Calculated properties

- Sc2BiSb [R-3m, No. 166]: r2SCAN meta-GGA formation energy per atom -0.98 eV per atom
- Mg5In2 [Ibam, No. 72]: r2SCAN meta-GGA formation energy per atom -0.12 eV per atom
- MgScAlO4 [Imma, No. 74]: HSE06 hybrid DFT formation energy per atom -3.22 eV per atom
- Ti2ZnB2 [P-6m2, No. 187]: r2SCAN meta-GGA formation energy per atom -0.68 eV per atom
- MgCdSn2P4 [I-4, No. 82]: HSEsol formation energy per atom -0.26 eV per atom
- YMgIn [P-62m, No. 189]: r2SCAN meta-GGA formation energy per atom -0.52 eV per atom
- Ge2Te3 [C2, No. 5]: vdW-DF-cx formation energy per atom 0.04 eV per atom
- (XeF2)(N2O4) [P-1]: rev-vdW-DF2 formation energy per atom -0.43 eV per atom
- CaGdHg2 [Fm-3m, No. 225]: r2SCAN meta-GGA formation energy per atom -0.59 eV per atom
- BiAs2Te3 [P-3m1, No. 164]: r2SCAN+rVV10 formation energy per atom -0.05 eV per atom
- AgNb3O8 [Ibam, No. 72]: r2SCAN meta-GGA formation energy per atom -2.55 eV per atom
- Ho3Pd4Ge4 [Immm, No. 71]: r2SCAN meta-GGA formation energy per atom -0.96 eV per atom
- Cu2HgGeTe3S [Cm, No. 8]: HSE06 hybrid DFT formation energy per atom -0.26 eV per atom
- AgCuInGaTe4 [I-4, No. 82]: HSE06+D3 formation energy per atom -0.32 eV per atom
- La4OsSi [P2_1/m, No. 11]: r2SCAN meta-GGA formation energy per atom -0.39 eV per atom
- TlIn3 [Pm-3m, No. 221]: r2SCAN meta-GGA formation energy per atom 0.02 eV per atom
- Ta12MoO33 [C2]: HSE06 hybrid DFT formation energy per atom -2.87 eV per atom
- LaVN3 [P1, No. 1]: r2SCAN meta-GGA formation energy per atom -1.25 eV per atom
- Y4RuIn3 [Im-3m, No. 229]: r2SCAN meta-GGA formation energy per atom -0.49 eV per atom
- La4IrO7 [C2/m, No. 12]: r2SCAN meta-GGA formation energy per atom -3.16 eV per atom
- Fe3GaAl [R-3m, No. 166]: r2SCAN meta-GGA formation energy per atom -0.07 eV per atom
- YFeSi [P4/nmm, No. 129]: r2SCAN meta-GGA formation energy per atom -0.55 eV per atom
- LiHgI3 [Cmc2_1, No. 36]: r2SCAN+rVV10 formation energy per atom -0.74 eV per atom
- HfTe3 [P2_1/m, No. 11]: r2SCAN+rVV10 formation energy per atom -0.73 eV per atom